## Ta-Au compound Ta2Au3 (space group No. 69)
GGA-PBEsol results
volume: 17.0 Å³ per atom

## Mn-Pt-Ni compound MnPtNi2 (space group No. 12)
HSE06 results
volume: 13.3 Å³ per atom

## Ag2RaSiS4 (space group No. 121)
GGA-PBEsol results
volume: 22.8 Å³ per atom

## HgP2 (mercury phosphide) (space group No. 194)
vdW-DF results
volume: 24.5 Å³ per atom

## Rb2CsIrO6 (rubidium cesium iridium oxide) (space group No. 225)
MS0 results
volume: 20.6 Å³ per atom

## Ga3AlAsSb3 (space group P3m1)
GGA-PBEsol results
volume: 27.2 Å³ per atom

## CoGe4 (space group Ccce)
MACE-MPA-0 (machine-learned potential) results
remark: doubtful
volume: 16.9 Å³ per atom

## K2NaIrF6 (potassium sodium iridium fluoride) (space group No. 225)
HSE06 results
volume: 15.2 Å³ per atom